crystal; system; method; remark; result
gas-phase reaction Zr(NMe2)4(NH2Me) → Zr(NMe2)4 + MeNH2; -; PBE0-D3(BJ); not checked against measurements; "bond dissociation enthalpy at 298 K 51.3 kJ/mol; ΔS(298 K, 1 bar) for the reaction 167 J/(mol K)"
bare Mo(110); "MoO2Cl2 adsorbed on a full inhibitor layer of 3-hexyne (bound by hexyne → C6H9* + ½ H2; 3.3 per nm²), less one molecule per cell,, 1.54 nm² cell"; transition-state theory on rev-vdW-DF2//r²SCAN+rVV10; "not checked against measurements; with estimated vibrations"; "Arrhenius desorption activation energy of the intact molecule at 400 °C 3.98 eV; log10 of the first-order rate constant for molecular desorption in s⁻¹ at 250 °C -20.2; log10 of the first-order rate constant for molecular desorption in s⁻¹ at 400 °C -11.6; log10 of the first-order rate constant for molecular desorption in s⁻¹ at 550 °C -6.2"